DFT results

formula & symmetry & method & bulk modulus B [GPa] \\
\hline
Ni$_{2}$Co$_{2}$FeMn$_{3}$ & C222 & MEAM (force field) & 171 \\